Compound; Space group; Method; Remark; ΔH_mix relative to RbBr (Fm3̄m) and AgBr (Fm3̄m) [meV per atom]
Rb₃AgBr₄; Pm3̄m, no. 221; PBEsol; doubtful: the cell and its end members may not have kept one structure; 121.5